orthorhombic LiSi2N3 (Cmc21) by derived from r2SCAN and from AFQMC on cohesion (with the RPA's size correction) → cohesive energy per unit volume (AFQMC) 0.580 eV/Å³
Be2SiON2 (Cmc21) by derived from r2SCAN and from AFQMC on cohesion (with the RPA's size correction) → cohesive energy per unit volume (AFQMC) 0.760 eV/Å³
tetragonal BeSiN2 (P-4m2) by derived from r2SCAN and from AFQMC on cohesion (with the RPA's size correction) → cohesive energy per unit volume (AFQMC) 0.711 eV/Å³
orthorhombic MgB2C2 (Pnnm) by derived from r2SCAN and from AFQMC on cohesion (with the RPA's size correction) → cohesive energy per unit volume (AFQMC) 0.644 eV/Å³